Computed values

Zr₂TiN₄ (Pnma) by HSEsol -> V/N 11.2 Å^3/atom
InGeS₃ (P3̄1m) by r²SCAN+rVV10 -> V/N 22.5 Å^3/atom